r²SCAN with HSE06 band edges gives a Cu monovacancy in CuGa₃As₂Se₂ (P4̄m2, No. 115) (in the growth that favours it most) an E_form (E_F at midgap) of 0.16 eV. r²SCAN with HSE06 band edges gives a H interstitial defect in Ba₂LaNbO₆ (C2/m, No. 12) (in the growth that favours it most) an E_form (E_F at midgap) of 0.45 eV.